We ran PBEsol on the GaP(110) surface (9.6 Å thick film) and found that its mean distance to the closest neighbouring atom is 2.335 Å, its slab thickness between the outermost nuclei is 8.098 Å and its smallest interatomic separation is 2.316 Å.